Formula  Space group  System  Functional  Result
rhombohedral Sn₄SSeTe₂  R3m, no. 160  -  DFT-PBEsol  calculated lowest direct band-gap energy E_dir 0.272 eV
trigonal Ga₆NP₄As  P3m1, no. 156  -  DFT-HSE06  calculated lowest direct band-gap energy E_dir 0.259 eV
cubic Cs₂AgScCl₆  Fm3̄m, no. 225  -  GLLB-SC  calculated lowest direct band-gap energy E_dir 6.192 eV
rhombohedral Pb₄MgSe₂Te₃  R3m, no. 160  -  HISS  calculated lowest direct band-gap energy E_dir 1.266 eV; hole effective mass (harmonic mean over directions) 0.171 m0
orthorhombic P₂Te₅  Fdd2, no. 43  -  DFT-HSE06  calculated lowest direct band-gap energy E_dir 1.315 eV
tetragonal ZrSiO₄  I4̄, no. 82  at the lattice parameters of TiSiO₄  DFT-HSE06  calculated lowest direct band-gap energy E_dir 6.665 eV
In4SeS3  Cm  +0.5% biaxial strain in the (100) plane  r²SCAN50  calculated lowest direct band-gap energy E_dir 3.580 eV
triclinic ICl₃  P1̄, no. 2  at p = 2 GPa  DFT (LDA)  calculated lowest direct band-gap energy E_dir 1.448 eV